Computed values

[HSE06] Hg3Zn2Se5 (Cm), neutral Hg-on-Se antisite (site 4 of 5), 30-atom cell, from the pure elements (remark: doubtful: it includes the strain energy of another functional's geometry): defect formation energy = 2.07 eV
[PBEsol] Co2Ni2Cu (P-3m1), (10-10) surface, 6.4 Å film: surface formation energy = 2.87 J m-2
[r²SCAN] CoNi3Mn4 (Im-3m): reflectance at 589 nm = 48.64 %, real part of the complex refractive index at 589 nm = 2.987, extinction coefficient κ (λ = 589 nm) = 2.715, real part of the complex refractive index at 193 nm = 0.900, extinction coefficient κ (λ = 193 nm) = 1.799
[r²SCAN] ScAuIn (P-6m2), (11-20) slab, film thickness 11.6 Å: mean nearest-neighbour distance = 2.797 angstrom, extent of the slab's atomic coordinates along the surface normal = 10.13 angstrom, closest atom–atom distance = 2.647 angstrom
[r²SCAN] ordered In0.4Ga0.4Al0.2N (C2), (100) slab, film thickness 11.1 Å: surface formation energy = 2.57 J m-2
[r2SCAN+D3(BJ)] Hf3ZrTi2S4Se8 (P1) (remark: doubtful: the cell may not be fully relaxed): m_e* = 0.59 m0
[MS-PBEl] Zr2Nb2C3 (C2/m), (001) surface, 16.0 Å film: density of states N(E) averaged over approximately E_F ± 0.2 eV = 0.496 states/eV per atom
[r2SCAN+SOC] Hf4SiP (P4/mcc): density of states N(E) averaged over approximately E_F ± 0.4 eV = 0.364 states/eV per atom
[HISS] WTi5C4Si2 (P3m1), neutral Si vacancy (next to 3 Ti and 3 W), 48-atom cell: density of states N(E) averaged over approximately E_F ± 0.4 eV = 0.281 states/eV per atom
[r2SCAN+rVV10] CaPd7 (Fm-3m), point defect Co_Pd (next to 12 Pd), 1 out of 28: density of states N(E) averaged over approximately E_F ± 0.4 eV = 0.960 states/eV per atom, maximum local spin moment = 2.384 μ_B
[PBEsol] AuGaSe2 (P42/m), (101) slab, film thickness 13.2 Å: calculated smallest direct gap = 1.852 eV
[r2SCAN+SOC] Nb13W3 (Amm2), point defect V_W⁰ (next to 7 Nb and 1 W), simulation box of 32 atoms: density of states N(E) averaged over approximately E_F ± 0.4 eV = 1.108 states/eV per atom